Calculated properties

Compound & System & Method & Remark & Result \\
\hline
isolated I⁰–W⁰ atom pair & lowest electronic state found, relative to the separate atoms & scalar-relativistic PBE0 & not checked against measurements & pair interaction energy at an interatomic distance of 0.9 Å 483.9 eV; pair interaction energy at an interatomic distance of 1 Å 310.5 eV; pair interaction energy at an interatomic distance of 1.1 Å 202.7 eV \\
GeH$_2$⁻ + AsH$_3$⁺ ion-pair channel of gas-phase GeH$_2$(AsH$_3$) under electron impact & - & ωB97M-V//ωB97X-D3(BJ) & not checked against measurements & thermodynamic threshold (T = 0 K) 9.30 eV \\
hydroxylated α-cristobalite SiO$_2$(101) (single silanols, 4.9 OH/nm²) & band of the symmetric C-H stretch of CH2 bonded to C and Si (one mode per cell) at the reacting site after the step O-H* + Si(nPr)(OMe)3 → O-Si(nPr)(OMe)2* + MeOH, 1.6 nm² cell & r2SCAN+rVV10 & the product may have lower forms & average length of the stretching bonds 1.098 Å; Cartesian interatomic force constant along the bond 28.8 eV/Å² \\
C15 CaPt$_2$ & r2SCAN structure & r2SCAN with spin–orbit coupling & - & mean Fermi velocity v$_F$ 4.77 ×10⁵ m/s \\
a-In–Ga–Zn–O with cation ratio In:Ga:Zn = 10:1:1 & O atom (bonded to 2 In and 1 Zn; 3.04 Å from the defect) at interstitial H (charge -1; as H on metal; nearest metals In at 1.7 Å, In at 2.2 Å, Zn at 2.3 Å, Zn at 3.4 Å and In at 3.5 Å) & HSE06 on r2SCAN geometries & such values missed their lab check; a learned potential made the glass; usually not the lowest form at this charge; includes a lasting rearrangement of the glass & ¹⁷O quadrupole coupling C_Q (eQV_zz/h) 5.10 MHz \\
Al$_3$Ti(110)-Al surface carrying an atomic H adlayer & 1.4 nm² cell & r2SCAN+rVV10//rev-vdW-DF2 & not checked against measurements & average formation energy per adsorbed species at 0.7 per square nanometre, relative to H$_2$ in the gas phase -0.18 eV; average formation energy per adsorbed species at 4.3 per square nanometre, relative to H$_2$ in the gas phase -0.15 eV; average formation energy per adsorbed species at 6.4 per square nanometre, relative to H$_2$ in the gas phase -0.15 eV; average formation energy per adsorbed species at 8.6 per square nanometre, relative to H$_2$ in the gas phase -0.15 eV; average formation energy per adsorbed species at 10.7 per square nanometre, relative to H$_2$ in the gas phase -0.15 eV; average formation energy per adsorbed species at 12.9 per square nanometre, relative to H$_2$ in the gas phase -0.14 eV \\
gaseous RhI3 & name: rhodium triiodide & ωB97X-D3(BJ) & a ground state's spin is unsure & harmonic wavenumber of normal mode 1 of 6 in order of increasing frequency 57 cm⁻¹; harmonic wavenumber of normal mode 2 of 6 in order of increasing frequency 58 cm⁻¹; harmonic wavenumber of normal mode 3 of 6 in order of increasing frequency 70 cm⁻¹; harmonic wavenumber of normal mode 4 of 6 in order of increasing frequency 254 cm⁻¹; harmonic wavenumber of normal mode 5 of 6 in order of increasing frequency 268 cm⁻¹; harmonic wavenumber of normal mode 6 of 6 in order of increasing frequency 269 cm⁻¹ \\
isolated Mg⁰–Ir⁰ atom pair & lowest electronic state found, relative to the separate atoms & scalar-relativistic PBE0 & not checked against measurements & pair interaction energy at an interatomic distance of 0.6 Å 743.1 eV; pair interaction energy at an interatomic distance of 0.7 Å 437.7 eV; pair interaction energy at an interatomic distance of 0.8 Å 269.8 eV \\
amorphous oxide of In and Ga in the atomic ratio 3:1 & O atom (bonded to 3 In; 2.68 Å from the defect) at an O vacancy (charge +2; the missing O was bonded to 3 In; nearest metals In at 2.2 Å, In at 2.3 Å, In at 2.3 Å, In at 3.6 Å and In at 3.6 Å) & r2SCAN & not checked against measurements; a learned potential made the glass; without the cell's charged background, about 0.2 eV higher per unit of positive charge; with the core hole its sign may differ & initial-state O 1s core-level binding energy shift relative to the O average in the defect-free film 0.43 eV; initial-state chemical shift of the O 1s XPS binding energy from the same atom's defect-free value 0.60 eV \\
fully strained (unrelaxed in-plane) epitaxial Ru layer on Zn(0001) & 1 monolayer & r2SCAN+rVV10 & - & surface work function 5.47 eV; d$_{min}$(first layer–Zn_sub) 2.62 Å; mean Bader charge per first-layer atom -0.15 e; top-layer spin magnetic moment per atom (Hirshfeld, absolute value) 0.73 Bohr magnetons; top-layer ε$_d$ relative to E$_F$ -1.46 eV \\
HCl adsorbed on fluorinated MgO(111), with 13.1 bridging F per nm² & coverage 1.09 per nm², intact & rev-vdW-DF2//r2SCAN+rVV10 & not checked against measurements & adsorbate binding energy E$_b$ (more negative = stronger binding) -0.12 eV \\
amorphous oxide of In and Zn in the atomic ratio 1:3 & O atom (bonded to 4 Zn; 3.43 Å from the defect) at an O vacancy holding one H (charge +1; as H on metal; the missing O was bonded to 1 In and 3 Zn; nearest metals Zn at 1.9 Å, In at 2.1 Å, Zn at 2.3 Å, Zn at 2.8 Å and Zn at 3.2 Å) & r2SCAN & not checked against measurements; a learned potential made the glass; without the cell's charged background, about 0.2 eV higher per unit of positive charge; with the core hole its sign may differ & initial-state O 1s core-level binding energy shift relative to the O average in the defect-free film 0.07 eV; initial-state chemical shift of the O 1s XPS binding energy from the same atom's defect-free value 0.15 eV \\